{"formula": "Ti2AlC MAX phase", "sg": "P63/mmc", "case": "at 12 GPa", "measured": "Ti2AlC (MAX phase, P63/mmc) at ambient pressure: band gap 0 eV (a metal, no gap)", "xc": "DFT-PBEsol", "calculated band gap [eV]": 0.0}